Calculated properties

compound	symmetry	case	method	remark	result
YGaI2Cl2	P-1	-	rVV10	doubtful	conduction-band effective mass 1.20 mₑ
Nb2WGe2	P4/mbm	-	DFT (LDA)	-	atomic volume 15.8 Å^3/atom
Sr3Cu2Ge3	Cmcm	neutral point defect Va_{Sr} (9-fold site), 32 atoms per supercell, pure elements as reference	DFT-PBEsol	doubtful: it relaxed to a cell whose proportions differ from the given one's by over 8%	formation energy E_f 2.43 eV
Ti2Nb2C3	P-1	neutral Nb-on-Ti antisite, 28-atom cell, from the pure elements	DFT-HSE06	doubtful: it includes the strain energy of another functional's geometry	formation energy E_f 0.27 eV